{"compound": "two-layer NbFeTe3 slab", "method": "r2SCAN+rVV10", "out-of-plane interlayer force constant per unit area [GPa/nm]": 48.2, "shear stiffness per unit area [GPa/nm]": 22.6, "spacing between the closest atomic planes of the two layers [Å]": 2.669}
{"compound": "IrO2 contact to CdZnTe2(001)", "method": "r2SCAN with HSE06 band edges", "remark": "this method failed a lab check: a barrier's change between two contacts on one III–V crystal; this method failed a lab check: a barrier's change between two nitrides or other such compounds on Si or Ge", "electron Schottky barrier [eV]": 1.18, "hole Schottky barrier [eV]": 0.30}
{"compound": "SrZn2P2(0001) (P-3m1) on a RuGa2(001) (Fddd) substrate", "method": "r2SCAN+rVV10", "work of separation W_sep [J m⁻²]": 1.45, "shortest film–substrate distance [Å]": 2.48, "interface dipole potential step ΔV [eV]": -0.18}
{"compound": "amorphous ZrO2–HfPt interface", "method": "r2SCAN with HSE06 band edges", "remark": "a learned potential made the glass; doubtful", "hole Schottky barrier [eV]": 4.162}